[r2SCAN meta-GGA] amorphous InGaZnO4 (a-InGaZnO4), O atom (bonded to 3 In and 1 Ga; 3.35 Å from the defect) at interstitial H (charge -1; as a hydroxyl; nearest metals Ga at 2.5 Å, In at 2.7 Å, In at 2.9 Å, In at 2.9 Å and Zn at 3.0 Å) (remark: not checked against measurements; a learned potential made the glass; it may ionize in a larger cell; metals trap two of the electrons, and in HSE06 such forms are almost never as stable as charge +1; includes a lasting rearrangement of the glass; without the cell's charged background, about 0.2 eV higher per unit of positive charge; with the core hole its sign may differ): initial-state O 1s binding-energy shift (relative to its element's mean in the defect-free film) = 0.25 eV, initial-state O 1s binding-energy shift (relative to the same atom without the defect) = 0.28 eV